{"compound": "hydrogen interstitial close to the amorphous Al2O3/amorphous InGa3Zn2O8 interface", "system": "4.1 Å deep in the amorphous Al2O3 measured from interface #2, number of bonds: 1 to O for charge +1 e, 2 to Al for charge -1 e", "method": "HISS", "remark": "one site in one model; shallow levels aren't counted", "stable charge across the gap of amorphous InGa3Zn2O8 [e]": 1}
{"compound": "O vacancy with 2 added H atoms near the amorphous HfO2/amorphous InGa3Zn2O8 interface", "system": "a-HfO2 side of interface 1, d = 0.2 Å", "method": "HSE06", "remark": "one site in one model; shallow levels aren't counted; the passivant doesn't stay bonded at the defect", "stable charge across the gap of amorphous InGa3Zn2O8 [e]": 4}